Simulation summary

We ran optB88-vdW on trigonal WTaSe2Te2 (space group No. 156) (remark: doubtful: it includes the strain energy of another functional's geometry) and found that its formation energy is -0.4 eV per atom.
We ran r²SCAN on insizwaite (platinum dibismuthide) and found that its formation energy is -0.3 eV per atom.
When LaRhSi3 (space group I4mm) is calculated with SevenNet-0 (machine-learned potential), the formation energy is -0.9 eV per atom.
We ran GGA-PBE on rhombohedral Ru2Co3Si10 (space group No. 166) and found that its formation energy is -0.3 eV per atom.
We ran PBE+D3 on BiSbSeTe2 (space group R3m) and found that its formation energy is -0.3 eV per atom.
When orthorhombic Ba4PbZr5O15 (space group No. 65) is calculated with r²SCAN, the formation energy is -3.4 eV per atom.
When In2GaAsSb2 (space group P3m1) is calculated with DFT-LDA, the formation energy is -0.1 eV per atom.
When triclinic MgP2W2O10 (space group No. 1) is calculated with r²SCAN (remark: doubtful: it includes the strain energy of another functional's geometry), the formation energy is -2.2 eV per atom.
We ran GGA-PBE on hexagonal ordered Si0.5Sn0.5 (space group No. 186) and found that its formation energy is 0.2 eV per atom.
We ran GGA-PBEsol on rhombohedral Pt3CoAl4 (space group No. 146) and found that its formation energy is -0.9 eV per atom.
When tetragonal TeMoO6 (space group No. 123) is calculated with GGA-PBEsol (remark: doubtful: it includes the strain energy of another functional's geometry), the formation energy is -1.4 eV per atom.
When hexagonal HfZr5N6 (space group No. 187) is calculated with DFT-LDA (remark: doubtful: it includes the strain energy of another functional's geometry), the formation energy is -2.1 eV per atom.
We ran PBEsol+D3(BJ) on rhombohedral BeMg3Hg3Te7 (space group No. 160) and found that its formation energy is -0.3 eV per atom.
When rhombohedral YTaC2 (space group No. 166) is calculated with PET-MAD-S 1.6 (machine-learned potential), the formation energy is -0.6 eV per atom.
When trigonal HfTa2S5Se (space group No. 156) is calculated with PBE+D3(BJ), the formation energy is -1.3 eV per atom.
We ran GGA-PBE on Lu3Ni6Si2 (space group Im-3m) and found that its formation energy is -0.7 eV per atom.
When In2GaAlSe6 (space group Cm) is calculated with PBE+D3 (remark: doubtful: it includes the strain energy of another functional's geometry), the formation energy is -0.6 eV per atom.
We ran MACE-MPA-0 (machine-learned potential) on trigonal InBN2 (space group No. 156) and found that its formation energy is 0.2 eV per atom.
We ran PET-OMAD-S (machine-learned potential) on rhombohedral Hf3Ge3N8 (space group No. 146) and found that its formation energy is -0.8 eV per atom.
We ran GGA-PBE on orthorhombic yttrium niobate (YNbO4) (space group No. 65) and found that its formation energy is -3.1 eV per atom.
We ran PET-MAD-S 1.6 (machine-learned potential) on rhombohedral TiTaSi2 (space group No. 166) and found that its formation energy is -0.3 eV per atom.
We ran GGA-PBE on orthorhombic Na4SbVAs4 (space group No. 23) and found that its formation energy is -0.3 eV per atom.
We ran TPSS on orthorhombic KScZr2O6 (space group No. 38) (remark: doubtful: it includes the strain energy of another functional's geometry) and found that its formation energy is -3.1 eV per atom.
When TiMoN2 (space group P-6) is calculated with PW91, the formation energy is -1.3 eV per atom.
When tetragonal ordered NiGe0.5Si0.5 (space group No. 123) is calculated with GGA-PBE, the formation energy is -0.2 eV per atom.
We ran MACE-MPA-0+D3(BJ) (machine-learned potential) on orthorhombic ZnSnPBi (space group No. 24) (remark: doubtful: it relaxed to a cell whose proportions differ from the given one's by over 8%) and found that its formation energy is 0.0 eV per atom.
We ran GGA-PBE on tetragonal CuInSn (space group No. 107) and found that its formation energy is 0.1 eV per atom.
When vacancy-ordered double perovskite cesium hafnium chloride is calculated with MACE-MPA-0 (machine-learned potential), the formation energy is -2.2 eV per atom.
We ran r²SCAN on hexagonal ordered In0.5Al0.5N (space group No. 187) and found that its formation energy is -0.5 eV per atom.
We ran GGA-PBE on PbCaTi2O6 (space group P4/mmm) (remark: doubtful: it includes the strain energy of another functional's geometry) and found that its formation energy is -2.7 eV per atom.
We ran SevenNet-l3i5 (machine-learned potential) on rhombohedral Mg4Hg3O7 (space group No. 166) and found that its formation energy is -1.5 eV per atom.
When monoclinic lead metastannate (PbSnO3) (space group No. 12) is calculated with MACE-MPA-0 (machine-learned potential), the formation energy is -1.6 eV per atom.